DFT results

## C19H16O7Si58 glass (2.292 g/cm3)
r²SCAN+rVV10 results
remark: a learned potential made the glass; this method failed its lab check; its conductivities tend to be low
AF thermal conductivity at 600 K: 0.753 W/mK

## Ag6Se7Te87 glass
r²SCAN+rVV10 results
remark: a learned potential made the glass; this method failed its lab check; its conductivities tend to be low
AF thermal conductivity at 100 K: 0.146 W/mK
AF thermal conductivity at 150 K: 0.151 W/mK
AF thermal conductivity at 200 K: 0.153 W/mK
AF thermal conductivity at 250 K: 0.154 W/mK
AF thermal conductivity at 400 K: 0.155 W/mK
AF thermal conductivity at 500 K: 0.155 W/mK

## MgO/La2O3/K2O-doped SiO2 glass (8.7 mol% MgO, 6 mol% La2O3 and 3.3 mol% K2O)
r²SCAN+rVV10 results
remark: a learned potential made the glass; this method failed its lab check; its conductivities tend to be low
AF thermal conductivity at 100 K: 0.402 W/mK
AF thermal conductivity at 150 K: 0.547 W/mK
AF thermal conductivity at 200 K: 0.648 W/mK
AF thermal conductivity at 250 K: 0.720 W/mK
AF thermal conductivity at 400 K: 0.850 W/mK
AF thermal conductivity at 500 K: 0.897 W/mK

## amorphous Hf61Nb39 oxide
r²SCAN+rVV10 results
remark: a learned potential made the glass; this method failed its lab check; its conductivities tend to be low
AF thermal conductivity at 600 K: 0.920 W/mK

## Nb0.51Ta0.49O2.5 glass
r²SCAN+rVV10 results
remark: a learned potential made the glass; this method failed its lab check; its conductivities tend to be low
AF thermal conductivity at 600 K: 0.808 W/mK

## Ge24Sb15Si16Te45 glass
r²SCAN+rVV10 results
remark: a learned potential made the glass; this method failed its lab check; its conductivities tend to be low
AF thermal conductivity at 100 K: 0.135 W/mK
AF thermal conductivity at 150 K: 0.141 W/mK
AF thermal conductivity at 200 K: 0.143 W/mK
AF thermal conductivity at 250 K: 0.144 W/mK
AF thermal conductivity at 400 K: 0.146 W/mK
AF thermal conductivity at 500 K: 0.146 W/mK

## As26Ge21Se10Te43 glass
r²SCAN+rVV10 results
remark: a learned potential made the glass; this method failed its lab check; its conductivities tend to be low
AF thermal conductivity at 100 K: 0.127 W/mK
AF thermal conductivity at 150 K: 0.132 W/mK
AF thermal conductivity at 200 K: 0.135 W/mK
AF thermal conductivity at 250 K: 0.136 W/mK
AF thermal conductivity at 400 K: 0.137 W/mK
AF thermal conductivity at 500 K: 0.137 W/mK

## Ge36Se36Te28 glass
r²SCAN+rVV10 results
remark: a learned potential made the glass; this method failed its lab check; its conductivities tend to be low
AF thermal conductivity at 600 K: 0.143 W/mK